First-principles data

gaseous GeHMeCl, name: chlorohydrido(methyl)germanium by ωB97M-V without VV10//ωB97X-D3(BJ) -> dipole moment 2.46 D
isolated Al⁰–Fe⁰ atom pair, for the lowest state found, signed by the polarity of the iron end by scalar-relativistic r2SCAN -> dipole moment (1 Å apart) 2.40 D, dipole moment (1.1 Å apart) 2.27 D, dipole moment (1.2 Å apart) -1.15 D, dipole moment (1.3 Å apart) -0.63 D, dipole moment (1.4 Å apart) -0.30 D, dipole moment (1.5 Å apart) -0.08 D
isolated Zr⁰–Cs⁰ atom pair, for the lowest state found, signed by the polarity of the cesium end by scalar-relativistic r2SCAN -> dipole moment (0.35 Å apart) -2.55 D, dipole moment (0.4 Å apart) -3.51 D, dipole moment (0.45 Å apart) -3.84 D, dipole moment (0.5 Å apart) -2.60 D, dipole moment (0.6 Å apart) -2.49 D, dipole moment (0.7 Å apart) 1.38 D
gaseous RuO(PhEt), PhEt: ethylbenzene by ωB97X-D3(BJ) -> dipole moment 5.25 D
gaseous RuI3 by PBE0-D3(BJ) -> dipole moment 0.17 D, HOMO energy -7.24 eV, computed HOMO-LUMO gap 2.67 eV, zero-point energy 5.0 kJ/mol, standard entropy at 298 K 402 J/(mol K)
gaseous PtCp2 by PBE0-D3(BJ) -> dipole moment 0.00 D, HOMO energy -5.18 eV, computed HOMO-LUMO gap 3.50 eV, zero-point energy 438.2 kJ/mol, standard entropy at 298 K 408 J/(mol K), harmonic wavenumber of the strongest infrared band 730 cm-1
gaseous AlC5Cl2H11O2, the monomer of Al2(mmp)2Cl4, from the crystal with space group P21/c, 2 formula units per primitive cell, hypothetical packing copied from the Ga analogue by rev-vdW-DF2 -> dipole moment 6.46 D
gaseous Ir(hfac)(C2H4)2, from the crystal with space group Pnma, 4 formula units per primitive cell, hypothetical packing copied from the Rh analogue by rev-vdW-DF2 -> dipole moment 1.85 D, mean Ir-O bond length 2.052 Å, mean Ir-C bond length 2.121 Å
gaseous In(C5H10NOS)3 (C5H10NOS has SMILES CCN(CC)C(=O)[S-]), from the crystal with space group P-1, 2 formula units per primitive cell by rev-vdW-DF2 -> dipole moment 1.55 D, lowest harmonic wavenumber 10 cm-1, mean In-O bond length 2.278 Å, mean In-S bond length 2.566 Å
gaseous HfCpF3 by PBE0-D3(BJ) -> dipole moment 3.38 D, HOMO energy -7.94 eV, computed HOMO-LUMO gap 7.30 eV, zero-point energy 237.3 kJ/mol, standard entropy at 298 K 393 J/(mol K), harmonic wavenumber of the strongest infrared band 620 cm-1
isolated S⁰–Hf⁰ atom pair, for the lowest state found, signed by the polarity of the hafnium end by scalar-relativistic r2SCAN -> dipole moment (2 Å apart) 3.72 D
gaseous RhHClI(CO) by ωB97X-D3(BJ) -> dipole moment 1.26 D
gaseous Zr(MeCp)Me(OMe), name: methoxo(methyl)(methylcyclopentadienyl)zirconium by ωB97M-V without VV10//ωB97X-D3(BJ) -> dipole moment 1.54 D
gaseous GaCl(NEt2), name: chloro(diethylamido)gallium by ωB97M-V without VV10//ωB97X-D3(BJ) -> dipole moment 3.05 D
gaseous GeCl3I by PBE0-D3(BJ) -> dipole moment 1.02 D, HOMO energy -8.45 eV, computed HOMO-LUMO gap 5.54 eV, zero-point energy 13.1 kJ/mol, standard entropy at 298 K 379 J/(mol K), harmonic wavenumber of the strongest infrared band 444 cm-1
gaseous Hhfac, Hhfac: hexafluoroacetylacetone (enol), hfac: hexafluoroacetylacetonate by PBE0-D3(BJ) -> dipole moment 0.74 D, HOMO energy -8.54 eV, computed HOMO-LUMO gap 5.53 eV, zero-point energy 204.9 kJ/mol, standard entropy at 298 K 447 J/(mol K)